Calculated properties

1. ruthenium (P63/mmc), interstitial H paired with F sitting off-centre in the Ru vacancy, 96-site cell, pair separation 2.05 Å, no common host neighbours, F with 3 and H with 3 Ru neighbours: RPBE on rescaled r2SCAN geometries (remark: not checked against measurements; may include binding to the vacancy beside F; the interaction reaches far, so further shells and periodic images may matter) binding energy (positive for attraction) 0.402 eV
2. hydroxylated bixbyite In2O3(111), with 3.4 bridging OH per nm², surface O atom (bonded to H and In, and to Ga of the adsorbate; 0.7 Å above the adsorbate-free surface's top heavy atom) beside the adsorbed product of the step O-H* + GaMe3 → O-GaMe2* + CH4, coverage 0.56 per nm²: PBEsol ΔSCF on r2SCAN+rVV10 geometries (remark: its lab check passed, but had no case like this; the product may have lower forms) O 1s BE (vs. E$_{vac}$ of the adsorbate-free surface, one-point calibration to experiment) 535.93 eV, oxygen 1s core-electron binding energy shift (ΔCEBE) from the same level in the substrate 1.87 eV
3. transition state 2 for oxidative attack of aqueous H$_2$O$_2$ on the Ge-Si bond of the SiGe model cluster GeH(OH)$_2$-SiH$_3$, 3 further explicit waters, etchant at 1 mol/L, multistep oxidation; at this point: Ge-Si breaks: ωB97M-V/SMD//B3LYP-D4 Wiberg bond index of the Ge–Si bond to the leaving group 0.38, IAO net charge q(Ge) of the central atom 0.69 e, IAO-derived partial atomic charge on the Si being displaced 0.84 e
4. SiH$_3$CH$_3$* → SiH$_2$CH$_3$* + H* step on Si-terminated NbSi$_2$(10$\bar{1}$2) at a CH$_3$ precoverage of 7.8 nm⁻², simulation cell of 1.53 nm² in the surface plane: RPBE//rev-vdW-DF2 (remark: not checked against measurements; the surface itself rearranges; the layer rearranges into a higher form than its reference, and a lower one may exist; an adsorbed state may be short-lived; may include a further rebuilding of the surface) reaction energy relative to isolated adsorbed species, without coadsorbate interactions 0.31 eV